crystal	symmetry	system	method	remark	formation energy [eV]
Mg3WPt12	P4/mmm	neutral Pt vacancy (site 2 of 5), 32-atom cell, from the pure elements	PBEsol	-	1.89
monoclinic SnGe3	C2/m	neutral tin on the germanium site (site 6 of 6), 32-atom host supercell, Sn-rich regime	PET-OMat-S (machine-learned potential)	-	0.16
orthorhombic Sc2Ru3In	Cmmm	neutral indium on the scandium site, vs. pure elements, 24 atoms/cell	PBEsol	-	1.14
orthorhombic Nb5B2As	Fmmm	neutral niobium vacancy (3-fold site), vs. pure elements, 32 atoms/cell	PBEsol	-	4.10
hexagonal ScAgGa	P-6m2	neutral hydrogen at an interstitial site, vs. pure elements, 36 atoms/cell	PBEsol	-	0.07
cubic V3W	Fm-3m	neutral vanadium vacancy (next to 8 V), 32-atom host supercell, W-rich regime	r2SCAN+SOC	-	3.09
ScAgCuAl	F-43m	neutral Al vacancy, 32-atom cell, from the pure elements	PBEsol	-	2.67
trigonal Mg2HgZnS4	P3m1	neutral fluorine at an interstitial site, vs. pure elements, 32 atoms/cell	PBEsol+D3	doubtful: it includes the strain energy of another functional's geometry	-2.16
trigonal Mg2Zr4CN	P-3m1	neutral nitrogen vacancy, vs. pure elements, 32 atoms/cell	PBEsol	-	4.19
SrPd2GaSn	P4/nmm	neutral Pd vacancy (4-fold site), 30-atom cell, from the pure elements	PET-MAD-S 1.6 (machine-learned potential)	-	1.11
orthorhombic CdZn2SeTe2	C222	neutral selenium vacancy, vs. pure elements, 24 atoms/cell	r2SCAN+SOC	doubtful: it includes the strain energy of another functional's geometry	3.68
orthorhombic Mo2CrIr5	Amm2	neutral chromium vacancy, vs. pure elements, 32 atoms/cell	MACE-MPA-0 (machine-learned potential)	-	2.38
Hf3Zr2CN4	R3m	neutral Hf vacancy (site 2 of 3), 30-atom cell, from the pure elements	HSE06	doubtful: it includes the strain energy of another functional's geometry	4.91
In4AlP4Sb	Imm2	neutral Sb-on-P antisite (site 4 of 4), 30-atom cell, from the pure elements	PBEsol	-	0.73
monoclinic NaAuS2O8	P21/c	neutral oxygen vacancy (site 1 of 4), vs. pure elements, 48 atoms/cell	WC	doubtful: it includes the strain energy of another functional's geometry	2.10
monoclinic Ge9Si7	Cm	neutral germanium vacancy (site 4 of 9), 48-atom host supercell, Si-rich regime	vdW-DF3-opt2	doubtful: it includes the strain energy of another functional's geometry	2.93
tetragonal AgCuHgGeTe4	I-4	neutral germanium on the silver site, vs. pure elements, 32 atoms/cell	mBEEF	doubtful: it includes the strain energy of another functional's geometry	1.54
Mg3CdZn2Se6	Cm	neutral Mg vacancy (site 1 of 3), 36-atom cell, from the pure elements	r²SCAN	-	5.46
NbMoSe4	-	neutral molybdenum vacancy in a sheet, vs. pure elements, 36 atoms/cell	optB88-vdW	doubtful: it includes the strain energy of another functional's geometry	4.11
cubic Nb6AlGa	Pm-3	neutral aluminum vacancy, vs. pure elements, 32 atoms/cell	PET-MAD-S 1.6 (machine-learned potential)	-	3.55
monoclinic CaLa3Fe4O12	Pm	neutral oxygen vacancy (site 7 of 8), vs. pure elements, 40 atoms/cell	PBEsol	doubtful	3.56
CrFe2Al	P4/mmm	neutral Al vacancy, 32-atom cell, from the pure elements	r²SCAN	doubtful: the cells may be in different spin or electronic states, so their differences needn't come from the stated change	2.15
monoclinic WTiSn2S8	C2/m	neutral native sulfur interstitial, vs. pure elements, 24 atoms/cell	PET-OMat-S (machine-learned potential)	doubtful: the cell's symmetry or starting geometry may have kept it from a lower structure	2.54
tetragonal MgLa2Ni3Sb4	P-4m2	neutral magnesium on the antimony site (site 3 of 3), vs. pure elements, 30 atoms/cell	HSE06	doubtful: it includes the strain energy of another functional's geometry	2.34
monoclinic TaW2Mo3C3	Cm	neutral carbon vacancy (next to 2 Mo, 2 Ta and 2 W), vs. pure elements, 27 atoms/cell	PET-OMat-S (machine-learned potential)	-	1.25
Sc4RhPdGa2	R-3m	neutral Ga-on-Sc antisite (next to 4 Ga, 1 Pd and 3 Rh), 32-atom cell, from the pure elements	PET-MAD-S 1.6 (machine-learned potential)	-	1.00
Pb3CdSn2Se6	P1	neutral Cd-on-Pb antisite (site 3 of 3), 24-atom cell, from the pure elements	HSE06	-	0.08
orthorhombic BaGa2Ge2	Cmcm	neutral gallium vacancy, vs. pure elements, 30 atoms/cell	PBEsol	-	1.57
trigonal MgBeZn2Te4	P3m1	neutral tellurium vacancy (next to 3 Mg and 1 Zn), vs. pure elements, 32 atoms/cell	PBEsol	-	2.70
In4Ga2PAs5	Pm	neutral As vacancy (site 3 of 5), 24-atom cell, from the pure elements	r²SCAN	-	2.75
HfZr4C4	I4/m	neutral C vacancy, 36-atom cell, from the pure elements	HSE06	doubtful: it includes the strain energy of another functional's geometry	2.14
Zr6Pb2O	P4/mnc	neutral Pb vacancy, 36-atom cell, from the pure elements	HSE06	doubtful: it includes the strain energy of another functional's geometry	3.74